First-principles data

LDA predicts that a neutral missing N atom in La₂RhNiB₂N₂ [P4̄m2] (32-atom cell) has a density of states within about 0.4 eV of the Fermi level of 0.350 states/eV per atom. vdW-DF2 predicts that the (001) facet of AuSn₂ [C2/c] (4.3 Å film) has a work function of 4.4 eV. HSE06 predicts that a substitutional Sb impurity at the Ca site in CaTeO₄ (calcium tellurate) [P2/c] (1 in 8) has a calculated widest gap near the Fermi level of 2.510 eV and a calculated gap between filled and empty levels of 0.000 eV. PBEsol gives the (112̄0) facet of SrMnTeO₆ [P312] (7.6 Å film) a magnetic moment of 0.3 μB per atom. rev-vdW-DF2 predicts that Sr₂Cu [I4/mmm] has a density of states within about 0.2 eV of the Fermi level of 1.022 states/eV per atom and a mean Fermi velocity of 3.832 10⁵ m/s. LDA predicts that the neutral N interstitial in As (arsenic) [P3̄m1] (36-atom cell) has a calculated gap between filled and empty levels of 0.000 eV. r²SCAN predicts that AgHS [C2/m] has a lattice constant a of 7.616 Å, a lattice constant b of 4.391 Å and a lattice constant c of 6.120 Å. HSE06 gives the (110) facet of Fe₄PtNi [Pmmm] (4.2 Å film) (remark: doubtful: it includes the strain energy of another functional's geometry) a surface energy of 1.8 J/m². PET-OMat-S (machine-learned potential) predicts that a substitutional Au impurity at the Ag site in Sr₇Ag₃ [P6₃mc] (1 in 12) has a substitution energy of -1.1 eV. HSE06 predicts that the (100) facet of CaPtAuAl₂ [P4/nmm] (4.3 Å film) has a calculated band gap of 0.0 eV. r²SCAN gives a neutral Pd-on-Au antisite defect (site 1 of 2) in La₈Ir₃PdAu₄ [R3̄m] (32-atom cell) a density of states within about 0.4 eV of the Fermi level of 0.552 states/eV per atom. r²SCAN predicts that a substitutional P impurity at the Ge site in rutile germanium(IV) oxide (1 in 16) has a substitution energy of 1.9 eV. N12 predicts that Ga substituting for Zn in ScCo2ZnGe2 [P-3m1] (1 in 6) has a density of states within about 0.4 eV of the Fermi level of 0.675 states/eV per atom. r2SCAN+rVV10 predicts that a neutral Sc vacancy in ScCrS3 [R-3] (30-atom cell) has a net spin moment of the cell of 15 μB and a largest spin moment on one atom of 2.858 μB. PET-OMat-S (machine-learned potential) predicts that a substitutional Ge impurity at the Sn site in SnSb₁₁ [P3m1] (1 in 4) has a substitution energy of 0.2 eV. HSE06 predicts that a substitutional Si impurity at the C site (site 3 of 3) in Hf₄Ti₄C₅ [R3m] (1 in 10) has a substitution energy of 2.0 eV. HSE06 predicts that a substitutional Sc impurity at the Zn site (site 1 of 8) in ZnS (zinc monosulfide) [P3m1] (1 in 24) has a calculated widest gap near the Fermi level of 3.151 eV, a calculated gap between filled and empty levels of 0.000 eV, a net spin moment of the cell of 1 μB and a largest spin moment on one atom of 0.378 μB. Experimentally, undoped ZnS (sphalerite, F-43m) has a band gap of 3.6 eV. r²SCAN predicts that a substitutional Ge impurity at the Mg site in MgVO₃ [Cmcm] (1 in 8) has a net spin moment of the cell of 8 μB and a largest spin moment on one atom of 0.818 μB. LDA predicts that the (100) facet of SrAu₄ZnIn [I4̄m2] (7.1 Å film) (remark: doubtful) has a density of states within about 0.2 eV of the Fermi level of 0.293 states/eV per atom. HISS gives LaCu₄Ga₆ [P6̄m2] a density of states within about 0.4 eV of the Fermi level of 0.255 states/eV per atom. rigid-ion Morse (force field) predicts that the (100) facet of Ba₂Si₃O₈ (dibarium trisilicate) [P2₁/c] (12.4 Å film) has a surface energy of 0.7 J/m². r²SCAN gives the (110) facet of ZrCoNiZn [F4̄3m] (6.3 Å film) a surface energy of 1.9 J/m². LDA predicts that the (0001) facet of Ag₃Sn [P6₃/mmc] (4.7 Å film) has a work function of 4.7 eV. PBEsol gives a substitutional Sn impurity at the Co site (6-fold site) in Ti₄Co₇Ge₆ [Im3̄m] (1 in 14) a lattice constant a of 7.686 Å, a mean distance from the doped site to its 6 nearest neighbours of 2.576 Å and a change in volume per atom of 5.090 %.